Simulation summary

Compound & Space group & System & Functional & Remark & Result \\
\hline
e + TaOBr → Br + TaO+ + 2e (dissociative ionization, gas phase) & - & - & PBE0-D3(BJ)//ωB97X-D3(BJ) & not checked against measurements; a ground state's spin is unsure & thermochemical threshold at 0 K 11.70 eV \\
Mo (110), bare & - & reaction Mo(MeCp)(CO)2(NO) → O* + C8H7MoNO2* (Mo(MeCp)(CO)2(NO) = dicarbonyl(methylcyclopentadienyl)(nitrosyl)molybdenum) at a full inhibitor layer of acetic acid (bound by AcOH → C2H3O* + O* + ½ H2; 3.9 per nm²), less one molecule per cell,, in-plane cell area 1.54 nm² & rev-vdW-DF2//r²SCAN+rVV10 & not checked against measurements; an unconfirmed saddle & apparent barrier (transition state vs. separated reactants) -3.66 eV; change in transition-state energy on inhibition, inhibited minus uninhibited, most favourable site on each surface 2.49 eV \\
non-crystalline HfO$_{2}$ with 6.7 surface OH groups per square nanometer & - & reaction Hf(NEtMe)4 → HfC12H32N4(H)* (in which the surface's O-H bond parts, with what it took from the surface in brackets; Hf(NEtMe)4 = tetrakis(ethylmethylamido)hafnium) at a full inhibitor layer of bis(dimethylamino)dimethylsilane (bound by SiMe2(NMe2)2 + H* → SiC4H12N* + C2H7N; 1.7 per nm²), less one molecule per cell,, in-plane cell area 1.19 nm² & ωB97M-V//r²SCAN+rVV10 & not checked against measurements; crowded by its periodic images; one patch of a glass that a learned potential made & activation barrier from the adsorbed state 0.15 eV \\
hexagonal La2O3 & P-3m1 & Mn on La's site, net spin 1 μB at charge +3 and 2 μB at charge +2 & HISS & the spin is unsure; may be a broken-symmetry spin state; the host also self-traps holes; such barriers missed their lab check, and real ones can be far lower & hole capture barrier E$_{b}$ (classical, CCD, initial charge state q = +2) 0.00 eV; hole capture barrier from Marcus theory (initial charge state +2) 0.01 eV \\